First-principles data

Within PBE0, C at the N position in willemite-II silicon nitride (I-43d, cubic) (with 6.25% carbon) is found to have a calculated energy of the lowest unoccupied state relative to the highest occupied state of 3.204 eV, a total magnetic moment per cell of 1 μ_B and a maximum atom-resolved spin moment of 0.382 μ_B.
Na2Mn2AsSb (P4mm) was studied in DFT (PBEsol), where its calculated energy of the lowest unoccupied state relative to the highest occupied state equals 0.180 eV and its calculated widest DOS gap near the Fermi level E_F equals 0.206 eV.
N at the O position (site 1 of 2) in rhombohedral ordered In0.5Ga0.5AlO3 (R3, rhombohedral) (with 16.7% nitrogen) was studied in PBE0@PBE, where its calculated energy of the lowest unoccupied state relative to the highest occupied state equals 2.393 eV, its total magnetic moment per cell equals 1 μ_B and its maximum atom-resolved spin moment equals 0.264 μ_B.
Within rev-vdW-DF2, Ge2SbAsTe5 (P3m1) is found to have a calculated energy of the lowest unoccupied state relative to the highest occupied state of 0.138 eV.
Within HSE06@PBE, P substituting for O (next to 1 Al and 2 Ga) in GaAlO3 (Cm) (8.33% P) is found to have a calculated energy of the lowest unoccupied state relative to the highest occupied state of 1.667 eV, a total magnetic moment per cell of 1 μ_B and a maximum atom-resolved spin moment of 0.267 μ_B.
Within r2SCAN+D3(BJ)-ATM, rhombohedral magnesium tin nitride (MgSnN2) (R3m, rhombohedral) is found to have a calculated energy of the lowest unoccupied state relative to the highest occupied state of 0.116 eV.
Within DFT (PBEsol), Si substituting for As (site 4 of 4) in Ga5BAs6 (Pmm2) (1 in 12) is found to have a calculated energy of the lowest unoccupied state relative to the highest occupied state of 0.000 eV.
Sn at the Ga position (next to 1 Ga and 3 Se) in trigonal ordered In0.25Ga0.75Te0.25Se0.75 (P3m1, trigonal) (on 1 of 12 sublattice sites) was studied in PBE+D3, where its calculated energy of the lowest unoccupied state relative to the highest occupied state equals 0.000 eV.
Fe substituting for Co in Cu2CoSnS4 (I-42m) (1 in 4) was studied in DFT (PBEsol), where its calculated energy of the lowest unoccupied state relative to the highest occupied state equals 0.000 eV.
Within GFN1-xTB (tight binding), the neutral Se vacancy (site 3 of 3) in trigonal ordered W0.5Mo0.5S0.5Se1.5 (P3m1, trigonal) (24-atom supercell) (remark: doubtful: it relaxed to a cell whose proportions differ from the given one's by over 8%) is found to have a calculated energy of the lowest unoccupied state relative to the highest occupied state of 0.198 eV.
Sb at the Te position (site 2 of 3) in trigonal ordered WS1.25Te0.75 (P3m1, trigonal) (with 11.1% antimony) was studied in vdW-DF-cx, where its calculated energy of the lowest unoccupied state relative to the highest occupied state equals 0.000 eV.
Within PBEsol+D3, the neutral Se vacancy (site 2 of 5) in trigonal Cd6Se5Te (P3m1, trigonal) (36-atom supercell) is found to have a calculated energy of the lowest unoccupied state relative to the highest occupied state of 0.157 eV.
Within DFT (PBE), Y2Nb2N4SeS (P-6m2) is found to have a calculated energy of the lowest unoccupied state relative to the highest occupied state of 0.000 eV.
Within DFT (PBEsol), Al at the Si position (site 1 of 2) in trigonal ordered Ge0.75Si0.25 (P3m1, trigonal) (on 1 of 8 sublattice sites) is found to have a calculated energy of the lowest unoccupied state relative to the highest occupied state of 0.000 eV.
Within DFT (PBEsol), Al at the Sn position (4-fold site) in trigonal SnCSi (P3m1, trigonal) (on 1 of 8 sublattice sites) is found to have a calculated energy of the lowest unoccupied state relative to the highest occupied state of 0.000 eV.
rhombohedral carbon (C) (R-3m, rhombohedral) was studied in DFT (PBE), where its calculated energy of the lowest unoccupied state relative to the highest occupied state equals 0.000 eV.